Calculated properties

tetragonal AgIn5 in P4/mmm by r2SCAN meta-GGA → density of states within about 0.2 eV of the Fermi level 0.407 states/eV per atom
tetragonal ordered Mg0.5Zn1.5La in P4/mmm, [110], [001] shear strain component = +4.5% by HSE06 hybrid DFT → density of states within about 0.2 eV of the Fermi level 0.715 states/eV per atom
Ba2ScRuO6 in Fm-3m by GGA-PBEsol (remark: not the ground state) → density of states within about 0.2 eV of the Fermi level 0.273 states/eV per atom, spin polarisation near the Fermi level 45.24 %
monoclinic HfS3SeTa in Cm by DFT-LDA → density of states within about 0.2 eV of the Fermi level 0.359 states/eV per atom
WVSi3C5 in P3m1 by GAM → density of states within about 0.2 eV of the Fermi level 0.325 states/eV per atom
tetragonal Al5RhZr in P4/mmm, -1.6% isotropic strain within the (100) plane by HSE06 hybrid DFT → density of states within about 0.2 eV of the Fermi level 0.231 states/eV per atom
2Ha-tantalum diselenide, uniaxial [1-100] strain of -1.2% by HSE06+D3(BJ) → density of states within about 0.2 eV of the Fermi level 0.635 states/eV per atom, energy relative to the unstrained cell 1.404 meV/atom, uniaxial stress, positive in tension -1.879 GPa
rhombohedral HfNbSe6Zr in R3 by r2SCAN+D3(BJ) → density of states within about 0.2 eV of the Fermi level 0.480 states/eV per atom
orthorhombic GaLaPtSi in Cmcm by DFT-LDA → density of states within about 0.2 eV of the Fermi level 0.442 states/eV per atom
tetragonal CoP2U in P4/nmm by DFT-LDA → density of states within about 0.2 eV of the Fermi level 1.737 states/eV per atom, spin polarisation near the Fermi level 21.87 %, largest spin moment on one atom 0.338 μB
CsCl-type GaRh by r2SCAN meta-GGA → density of states within about 0.2 eV of the Fermi level 0.393 states/eV per atom, mean Fermi velocity 4.922 10⁵ m/s, shear modulus (Hill average) 63.40 GPa, Young's modulus (Hill average) 172.7 GPa, elastic constant C11 268.8 GPa, elastic constant C12 178.4 GPa
monoclinic Ag3Ga2 in C2/m by WC → density of states within about 0.2 eV of the Fermi level 0.267 states/eV per atom
Y3Zn2Ga in P-3m1, +1.6% biaxial strain in the (0001) plane by GGA-PBEsol → density of states within about 0.2 eV of the Fermi level 0.917 states/eV per atom, energy relative to the unstrained cell 5.496 meV/atom, mean in-plane stress, positive in tension 2.423 GPa
orthorhombic Cu3Ni5 in Cmmm by GAM → density of states within about 0.2 eV of the Fermi level 1.320 states/eV per atom, spin polarisation near the Fermi level -74.81 %, largest spin moment on one atom 0.644 μB
tetragonal Al4Hf2Y in I4/mmm, +1.6% isotropic strain within the (001) plane by vdW-DF-C09 → density of states within about 0.2 eV of the Fermi level 0.849 states/eV per atom
SrCuPb in P63/mmc by HSE06 hybrid DFT (remark: doubtful: it relaxed to a cell whose proportions differ from the given one's by over 8%) → density of states within about 0.2 eV of the Fermi level 0.783 states/eV per atom
tetragonal Al2BaNbO6 in I-42m, at p = 6 GPa by revTPSS → density of states within about 0.2 eV of the Fermi level 0.483 states/eV per atom
rhombohedral BaCu2Ir in R-3m, lattice parameters set to BaNiCu2 values by HISS → density of states within about 0.2 eV of the Fermi level 0.336 states/eV per atom, mean Fermi velocity 6.321 10⁵ m/s
Hf5Zn3 in P4/mmm, -3% biaxial strain in the (001) plane by r2SCAN meta-GGA (remark: doubtful: the k-mesh, or the interpolation on it, may be too coarse) → density of states within about 0.2 eV of the Fermi level 0.570 states/eV per atom
tetragonal NdPd2Sn2 in I4/mmm by GGA-PBEsol → density of states within about 0.2 eV of the Fermi level 2.125 states/eV per atom, spin polarisation near the Fermi level 69.27 %, largest spin moment on one atom 3.179 μB
tetragonal MoRu4Ti5 in P4/mmm by r2SCAN+rVV10 → density of states within about 0.2 eV of the Fermi level 0.487 states/eV per atom
tetragonal AsCoPt in P4/nmm by r2SCAN meta-GGA → density of states within about 0.2 eV of the Fermi level 0.271 states/eV per atom
tetragonal AlCo4GeMn2 in P4/mmm, uniaxial [001] strain of +3% by r2SCAN+rVV10 → density of states within about 0.2 eV of the Fermi level 0.465 states/eV per atom, spin polarisation near the Fermi level 56.15 %, largest spin moment on one atom 3.116 μB
trigonal CuO2Zn in P3m1, uniaxial [1-100] strain of -1% by GGA-PBEsol → density of states within about 0.2 eV of the Fermi level 0.660 states/eV per atom, mean Fermi velocity 2.207 10⁵ m/s, energy relative to the unstrained cell 0.428 meV/atom